According to r²SCAN, Tm4PdTl in F-43m (remark: 4f moments left out) has a magnetic moment per atom of 0.03 μ_B/atom.
At the r²SCAN level, Sc2SeS in R-3m shows a volume of 19.0 Å^3/atom.
At the BSE on r2SCAN level, CuC2NH5I in P-1 shows a linear dichroism at the N 1s absorption edge of 6.84 Mb and an energy of the first N K-edge peak below the conduction band minimum (BSE) of 1.6 eV.
According to r2SCAN+U, Cr3Ta8O24 in P2/m has a density ρ of 8.14 g cm⁻³, an E_hull (compound itself excluded from the hull) of 30 meV per atom and a density of states at the Fermi energy of 0.04 per eV per atom.